RuRb4H6 in R-3c | r2SCAN | ΔE(VB1–VB2): 0.01 eV
Y4SiSbSe2 in P2/m | r2SCAN+rVV10 | mean Bader effective charge Q_B of Y: 1.74 e | mean Bader effective charge Q_B of Si: -2.14 e | mean Bader effective charge Q_B of Sb: -1.79 e | mean Bader effective charge Q_B of Se: -1.52 e
NbAuK2Se4 in Fddd | r2SCAN+rVV10 | Bader volume averaged over K sites: 22.4 Å3 | Bader volume averaged over Au sites: 26.6 Å3 | Bader volume averaged over Nb sites: 15.1 Å3 | Bader volume averaged over Se sites: 36.9 Å3
W2MgO6 in Pmn21 | HSE06 | calculated energy gap: 0.42 eV
Ga4Mg8Sr in I4/mmm | r2SCAN | bare plasma frequency ω_pl: 5.57 eV | RMS Fermi velocity: 8.50 ×10⁵ m/s | bulk resistivity × electron mean free path: 14.8 ×10⁻¹⁶ Ω m² | ω_p,min: 4.45 eV | maximum plasma energy ħω_p: 7.32 eV | ρ × λ (best axis): 9.83 ×10⁻¹⁶ Ω m²
TiPbTeO6 in P-31c | r2SCAN | hole effective mass m_h* in the (001) plane: 0.91 m_e | m*_h,∥c: 0.48 m_e
WRh5 in Cmmm | r2SCAN | cell volume per atom: 14.0 A^3/atom
C5H4Cl2Cu3N3 in P21/m | r2SCAN+rVV10 | formation energy from the elements: -0.11 eV per atom
Ni2W3N in P4132 | r2SCAN | K_0: 327 GPa
CaLiRb2F6 in P4/mmm | r2SCAN | nearest-neighbour bond length d(Li–F): 1.87 Å | nearest-neighbour bond length d(Ca–F): 2.19 Å | nearest-neighbour bond length d(Rb–F): 2.91 Å
AlCaSr2O in P4/mmm | r2SCAN+rVV10 | nearest-neighbour bond length d(Ca–O): 2.33 Å | nearest-neighbour bond length d(Sr–O): 2.62 Å | nearest-neighbour bond length d(Sr–Al): 3.51 Å
CsFe2Cl6 in C2 | r2SCAN+U+rVV10 | electron effective mass: 12.00 m_e